DFT results

| compound | method | remark | Ru-C distance in the transition state (breaking bond) [Å] | magnitude of the transition state's imaginary frequency (rigid slab) [cm-1] | net Bader charge on the adsorbate in the transition state [e] | zero-point correction to the forward barrier [eV] |
|---|---|---|---|---|---|---|
| reaction Ru(EtCp)* → Ru* + (EtCp)* on Ru(0001) | rev-vdW-DF2 | DFT didn't follow the whole path | 2.73 | 58 | -0.43 | -0.10 |